With harmonic transition-state theory on rev-vdW-DF2, we obtain for the elementary step SiH2I2* → SiH2I* + I* at the Co/Si-terminated (110) surface of CoSi2 (remark: this method missed its lab check on barriers; it probably has a faster way to split) a log₁₀ of the forward rate constant kf (s⁻¹) at 200 °C of 10.0, a log₁₀ of the forward rate constant kf (s⁻¹) at 300 °C of 10.5, a log₁₀ of the forward rate constant kf (s⁻¹) at 400 °C of 10.8, a log10 of the reverse rate constant in s⁻¹ at 300 °C, per site at unit coverages of 0.2 and a log10 of the probability of reaction per surface impingement from the gas at 300 °C of 0.0.
With r²SCAN+rVV10 with HSE06 band edges + a polaron self-interaction correction, we obtain for the Be_Ge defect in cristobalite-like germanium diselenide (I-42d) (remark: a charge may not be stable; such peaks were too low in GaN) a PL band maximum ħω_max for radiative capture of a CBM electron in charge state -1 of 0.63 eV.
With hybrid DFT (HSE06), we obtain for Ta on Hf's site next to interstitial H in HfZrO4 (Pc) (polar orthorhombic phase, Hf and Zr in alternate (001) planes, charge +1, spin 1/2, about C1 symmetry, nucleus: Zr with 7 O at 2.04 to 2.25 Å, 3.46 Å from the atom with the most spin) (remark: hardly checked against measurements for such a metal; this charge is never the stable one; the isotropic part lacks core polarization) a ⁹¹Zr dipolar hyperfine term T (A∥ = a_iso + 2T) of -0.39 MHz.
Calculations on an extra Mg atom in amorphous Ti35Al15N50 (relaxed from the largest voids, mean over sites) with DFT (r2SCAN) (remark: this method missed its lab check; a learned potential made the glass; single hops understate the barrier to diffusion) yield a lowest hopping barrier (single jump) of 1.58 eV.
With DFT (r2SCAN), we obtain for cation-codoped polar orthorhombic Hf0.5Zr0.5O2 containing Ba (3.12% of cation sites) and W (3.12% of cation sites) (stress-free, Hf15Zr15BaWO64 SQS supercell, one configuration) a mean static dielectric constant at fixed strain of 26.5, a clamped static relative permittivity along a (long axis) of 22.1, a static dielectric tensor component ε22 at constant strain of 29.4 and a clamped static relative permittivity along the polar axis c of 28.1.
With DFT (r2SCAN), we obtain for dissolved Mo in ZrC (Fm-3m) (rich limits set by the pure elements or spontaneous vacancies, ignoring other compounds) (remark: this method missed its lab check; this route is in doubt) an activation energy for Zr-vacancy-mediated diffusion at equilibrium under Zr-rich conditions, referenced to the most stable site of 12.09 eV and an equilibrium Ea for Zr-vacancy-assisted diffusion from the ground-state site, C-rich of 10.95 eV.
With DD-r²SCAN, we obtain for Si on Ga's site next to interstitial N in wurtzite GaN (P63mc) (in its lowest form at each charge) (remark: not checked against measurements) an ε(+/0) − Ev of 2.07 eV, a pressure coefficient of the energy separation from the VBM up to the (+1/0) level of -3 meV/GPa and a pressure coefficient of the (+1/0) transition level relative to the conduction band, as depth below the CBM of 41 meV/GPa.
With rev-vdW-DF2, we obtain for the reaction Ru(CH2CHCH2)2(cod)* → Ru(cyclo[CCH2CH2CHCHCH2CH2CH])(CH2CHCH2)2* + H* on Ru(0001) precovered with 7.5 NH per nm² (1.59 nm² cell, cod: 1,5-cyclooctadiene) (remark: this method missed its lab check on clean surfaces' barriers; the layer has a lower arrangement that the search missed; it binds differently on the clean surface) a transition-state energy relative to that on the clean surface, both referenced to the gas phase of 1.23 eV.
Calculations on the Se_O defect in baddeleyite (zirconia) (on O bonded to 4 Zr at 2.21 Å on average, magnetization 0 μB per cell at charge +6 and 1 μB per cell at charge +5, not the lowest-energy form at charge +6) with HISS (remark: it has rearranged away from the named sites; one charge is never the lowest (negative U); an unsure charge correction; the carrier changes its orbital on the way; one vibration describes it poorly; the host also self-traps holes; such barriers missed their lab check, and real ones can be far lower) yield a classical barrier for hole capture at charge state +5 (configuration-coordinate diagram) of 0.29 eV and a non-radiative hole-capture barrier by Marcus theory, starting from charge state +5 of 0.18 eV.
Calculations on an O atom (bonded to 2 Ga and 2 Zn; 2.89 Å from the defect) at an O vacancy with one H 2.8 Å away (charge -1; as H on metal; the missing O was bonded to 3 Ga; the metals nearest to the vacant site are Ga at 1.5 Å, Ga at 1.6 Å, Ga at 2.5 Å, Zn at 3.3 Å and Zn at 3.7 Å) in amorphous Ga-Zn oxide (Ga:Zn = 1:2) with DFT (r2SCAN) (remark: not checked against measurements; a learned potential made the glass; metals trap two of the electrons, and in HSE06 such forms are almost never as stable as charge +1; without the cell's charged background, about 0.2 eV higher per unit of positive charge; with the core hole its sign may differ) yield an initial-state O 1s binding energy relative to the average for oxygen in the defect-free film of 0.17 eV and an initial-state chemical shift of the O 1s XPS binding energy from the same atom's defect-free value of -0.17 eV.
Calculations on a Ga atom (neighbours O at 1.83, 1.86 and 1.87 Å; H at 1.57 Å; nearest metal Ga at 2.98 Å; 1.57 Å from the defect) at an O vacancy holding one H (charge -1; as H on metal; the missing O was bonded to 2 Ga and 1 Zn; nearest metals Ga at 1.7 Å, Zn at 2.0 Å, Ga at 2.5 Å, Zn at 3.0 Å and Ga at 3.1 Å) in amorphous Ga-Zn-O with Ga:Zn = 2:1 with HSE06 ΔSCF on r²SCAN geometries (remark: not checked against measurements; a learned potential made the glass; metals trap two of the electrons; without the cell's charged background, about 0.2 eV higher per unit of positive charge) yield a Ga 2p core-level binding energy shift relative to the Ga average in the defect-free film of -0.11 eV.
Calculations on an O atom (neighbours Ga at 1.82 Å (which has 4 O), Ga at 1.87 Å (4 O), In at 2.14 Å (5 O); 2.8 Å from the defect) at an O vacancy (charge +1; the missing O was bonded to 1 In and 2 Ga; nearest metals Ga at 1.6 Å, In at 2.1 Å, Ga at 2.8 Å, In at 3.4 Å and Ga at 3.5 Å) in amorphous In-Ga-O with In:Ga = 1:1 with LAK on r²SCAN geometries (remark: a learned potential made the glass) yield a spin-up minus spin-down s-electron count in the atomic PAW sphere of 0.005 electrons and an on-site p spin magnetisation within the PAW radius of 0.036 electrons.
Calculations on the reaction TiCl4* → TiCl3* + Cl* on Si-terminated C54-TiSi2(111) precovered with 3.7 N(CH3)2 per nm² (1.36 nm² cell) with harmonic transition-state theory on r²SCAN+rVV10//rev-vdW-DF2 (remark: the same calculation in rev-vdW-DF2 missed its lab check on clean surfaces' barriers; the surface itself rearranges; the layer rearranges into a higher form than its reference, and a lower one may exist; may be too fast, as any rise to the separated fragments isn't counted) yield a log₁₀ of the forward rate constant kf (s⁻¹) at 200 °C of -1.6, a log₁₀ of the forward rate constant kf (s⁻¹) at 300 °C of 0.6, a log₁₀ of the forward rate constant kf (s⁻¹) at 400 °C of 2.1 and a log10(reaction probability per collision from the gas) at 300 °C, site blocking by the layer ignored of -8.6.
With DFT (r2SCAN), we obtain for a Ga atom (bonded to 4 O; 3.02 Å from the defect) at an O vacancy holding one H (charge +1; as H on metal; the missing O was bonded to 2 In and 1 Ga; nearest metals Ga at 1.7 Å, In at 2.2 Å, In at 2.3 Å, Ga at 3.0 Å and Zn at 3.1 Å) in a-InGaZnO4 at a low density of 4.75 g/cm³ (remark: such values missed their lab check; a learned potential made the glass) a ⁷¹Ga quadrupole coupling C_Q (eQV_zz/h) of 15.7 MHz and an asymmetry parameter of the nuclear quadrupole interaction of 0.78.
Calculations on w-AlN with 6.25% Si and 2.08% compensating vacancies on the cation sublattice ((0001)-oriented film at 0% epitaxial strain, biaxial, one Al44Si3N48 special quasirandom structure, uniform switching through the hexagonal layered (h-BN-type) phase) with HSE06 on r²SCAN+rVV10 geometries (remark: not checked against measurements) yield a ferroelectric switching energy barrier of 404.3 meV per formula unit.
Calculations on an O atom (of a hydroxyl; neighbours Ga at 1.88 Å (which has 5 O), In at 2.59 Å (6 O); H at 0.968 Å; 0.97 Å from the defect) at interstitial H (charge +1; as a hydroxyl; nearest metals Ga at 2.4 Å, Zn at 2.6 Å, In at 3.0 Å, Ga at 3.1 Å and Zn at 3.3 Å) in amorphous 1:3:2 indium-gallium-zinc oxide (broadened by 1 eV, energy scale aligned to the experimental peak of ZnO) with LAK with a full core hole on r²SCAN geometries (remark: not checked against measurements; a learned potential made the glass) yield an O K-edge σ_abs at peak 1 of 3 of 1.33 Mb, a cross section at the 2nd of 3 maxima in the O K-edge NEXAFS of 0.83 Mb and a maximum cross-section of the 3rd of 3 peaks in the O K-edge absorption spectrum of 0.40 Mb.